Computed values

compound  symmetry  system  method  remark  ionization potential [eV]
WSSe  Cm  atomically thin sheet, 1 monolayer  DFT (LDA)  doubtful  5.68
Al2NP  P3m1  (11-20) surface, 6.9 Å film  PBE+D3(BJ)  -  5.17
orthorhombic NaO4Cl  Cmcm  (001) surface, 3.6 Å film  DFT (PBEsol)  -  7.42
lithium nitride hydride(001) surface  I4₁/a  d_slab = 7.4 Å  LAK  -  2.47
ordered Hf₀.₅Ti₀.₅O₂(100) surface  C2/m  d_slab = 12.2 Å  PBE+U  -  5.36
Al₃PAsSb(11-20) surface  P3m1  d_slab = 6.2 Å  DFT (LDA)  -  5.23
ordered PbS₀.₅Se₀.₅  -  atomically thin sheet  DFT (LDA)  doubtful  4.50
3C-silicon carbide(110) surface  F-43m  d_slab = 4.6 Å, hydrogen termination  PBE+D3(BJ)  -  5.25